{"compound": "ordered BeSiP1.5As0.5", "space_group": "C2, No. 5", "system": "Sb dopant on an As site (Sb_As), 1 out of 6", "method": "AM05", "computed max. energy gap near E_F [eV]": 0.884, "computed energy gap between occupied and unoccupied states [eV]": 0.884}
{"compound": "ordered Mg0.25Cd0.25Zn0.5O", "space_group": "P2/m, No. 10", "method": "GW (G0W0 from PBEsol)", "computed max. energy gap near E_F [eV]": 1.913, "computed energy gap between occupied and unoccupied states [eV]": 1.913}
{"compound": "K3NbO8", "space_group": "I-42m", "system": "Rb substituting for K (8-fold site), 1 in 12", "method": "HSE", "computed max. energy gap near E_F [eV]": 4.627, "computed energy gap between occupied and unoccupied states [eV]": 4.627}
{"compound": "Mg4KSb3", "space_group": "P4/mmm, No. 123", "system": "Ag dopant on a Mg site (Ag_Mg), 1 out of 16", "method": "HSE", "computed max. energy gap near E_F [eV]": 0.706, "highest spin magnetic moment among all atomic sites [Bohr magnetons]": 0.256}
{"compound": "InKP", "space_group": "C2/m, No. 12", "method": "HSE", "computed max. energy gap near E_F [eV]": 1.143, "computed energy gap between occupied and unoccupied states [eV]": 1.143}
{"compound": "Cd2SeTe", "space_group": "Pmm2", "method": "HSE", "computed max. energy gap near E_F [eV]": 1.307, "computed energy gap between occupied and unoccupied states [eV]": 1.307}
{"compound": "KSO4", "space_group": "P-1, No. 2", "system": "P dopant on an O site (P_O) (site 4 of 4), 1 out of 16", "method": "HSE", "computed max. energy gap near E_F [eV]": 2.781, "computed energy gap between occupied and unoccupied states [eV]": 2.781, "net spin magnetization integrated over the cell [Bohr magnetons]": 1, "highest spin magnetic moment among all atomic sites [Bohr magnetons]": 0.204}
{"compound": "ordered PbS0.5Se0.375Te0.125", "space_group": "P-1, No. 2", "system": "neutral Pb monovacancy (V_Pb) (site 3 of 4), calculated in a cell of 32 atoms", "method": "SCAN+rVV10", "computed max. energy gap near E_F [eV]": 0.875, "computed energy gap between occupied and unoccupied states [eV]": 0.000}
{"compound": "CrRb2F5", "space_group": "P4/mmm, No. 123", "system": "neutral F monovacancy (V_F) (5-fold site), calculated in a cell of 32 atoms", "method": "r2SCAN+rVV10", "computed max. energy gap near E_F [eV]": 1.082, "computed energy gap between occupied and unoccupied states [eV]": 1.082}
{"compound": "Al2GaSb3", "space_group": "P2, No. 3", "method": "DFT-LDA", "computed max. energy gap near E_F [eV]": 0.682, "computed energy gap between occupied and unoccupied states [eV]": 0.682}
{"compound": "ZnSrSbF", "space_group": "P4/nmm, No. 129", "system": "neutral O at an interstitial site (O_i), calculated in a cell of 32 atoms", "method": "r²SCAN", "computed max. energy gap near E_F [eV]": 0.684, "computed energy gap between occupied and unoccupied states [eV]": 0.684}
{"compound": "Ta2O5 (tantala)", "space_group": "Cmmm, No. 65", "system": "Cr dopant on a Ta site (Cr_Ta), 1 out of 8", "experiment": "undoped Ta2O5 (phase not stated): band gap 3.9 eV", "method": "HSE", "computed max. energy gap near E_F [eV]": 2.415, "computed energy gap between occupied and unoccupied states [eV]": 2.415, "net spin magnetization integrated over the cell [Bohr magnetons]": 1, "highest spin magnetic moment among all atomic sites [Bohr magnetons]": 1.005}
{"compound": "CsCdInP2", "space_group": "C2/m", "system": "Se substituting for P (3-fold site), 1 in 12", "method": "HSE", "computed max. energy gap near E_F [eV]": 1.014, "computed energy gap between occupied and unoccupied states [eV]": 0.000}
{"compound": "TiHf2Pb3O9", "space_group": "P3m1, No. 156", "system": "Sb dopant on a Hf site (Sb_Hf) (site 1 of 2), 1 out of 4", "method": "r²SCAN", "remark": "doubtful: two programs disagree under PBEsol", "computed max. energy gap near E_F [eV]": 2.296, "computed energy gap between occupied and unoccupied states [eV]": 0.425}
{"compound": "delafossite CuLaO2", "system": "Se dopant on an O site (Se_O), 1 out of 16", "method": "GGA-PBEsol", "computed max. energy gap near E_F [eV]": 2.142, "computed energy gap between occupied and unoccupied states [eV]": 2.142}
{"compound": "Zn4Cd3Te7", "space_group": "P1, No. 1", "system": "Bi dopant on a Cd site (Bi_Cd) (site 2 of 3), 1 out of 6", "method": "HSE", "computed max. energy gap near E_F [eV]": 0.832, "computed energy gap between occupied and unoccupied states [eV]": 0.000}
{"compound": "K2PbO3 (potassium plumbate)", "space_group": "Cmc21, No. 36", "system": "N dopant on an O site (N_O) (next to 2 Pb), 1 out of 18", "method": "HSE", "computed max. energy gap near E_F [eV]": 2.465, "computed energy gap between occupied and unoccupied states [eV]": 2.465, "net spin magnetization integrated over the cell [Bohr magnetons]": 1, "highest spin magnetic moment among all atomic sites [Bohr magnetons]": 0.850}
{"compound": "MgCd4Zn3S8", "space_group": "Pm", "system": "neutral S vacancy (site 5 of 8), 32-atom cell", "method": "DD-r2SCANH", "computed max. energy gap near E_F [eV]": 2.800, "computed energy gap between occupied and unoccupied states [eV]": 2.800}
{"compound": "ordered FeTe1.5Se0.5", "space_group": "Pm, No. 6", "method": "HSE", "computed max. energy gap near E_F [eV]": 1.245, "computed energy gap between occupied and unoccupied states [eV]": 1.245}
{"compound": "ordered MgS0.25Te0.75", "space_group": "Pmm2, No. 25", "method": "DD-RSH-CAM", "computed max. energy gap near E_F [eV]": 3.144, "computed energy gap between occupied and unoccupied states [eV]": 3.144}
{"compound": "RbSbTe2", "space_group": "R-3m, No. 166", "method": "RS-DDH", "computed max. energy gap near E_F [eV]": 1.132, "computed energy gap between occupied and unoccupied states [eV]": 1.132}
{"compound": "Cd3SeTe2", "space_group": "P2", "system": "neutral Te vacancy (site 3 of 3), 24-atom cell", "method": "optB88-vdW", "computed max. energy gap near E_F [eV]": 0.959, "computed energy gap between occupied and unoccupied states [eV]": 0.959}
{"compound": "ZrCl2I2", "space_group": "P2/c", "system": "neutral Cu interstitial, 30-atom cell", "method": "HSEsol", "remark": "doubtful: the run may have ended in a false, metastable or unconverged electronic or spin state", "computed max. energy gap near E_F [eV]": 1.168, "highest spin magnetic moment among all atomic sites [Bohr magnetons]": 0.640}
{"compound": "AlCdAsSe", "space_group": "R3m, No. 160", "system": "Ga dopant on an Al site (Ga_Al), 1 out of 7", "method": "DFT-LDA", "computed max. energy gap near E_F [eV]": 0.734, "computed energy gap between occupied and unoccupied states [eV]": 0.734}